Meep, on r²SCAN+rVV10 predicts that BaIn₂Bi (space group Cmcm) has a polarization extinction ratio (PER) of the wire grid at 193 nm of 5.5 dB and a 193 nm transmittance as a wire-grid polarizer of 25 %.

Meep, on PBEsol gives MgPd₇Au₄ (space group P-1) (gap: HSE06, wavelength: 193, period: 100, width: 30, height: 150) a polarization extinction ratio (PER) of the wire grid at 193 nm of 14.8 dB and a 193 nm transmittance as a wire-grid polarizer of 25 %.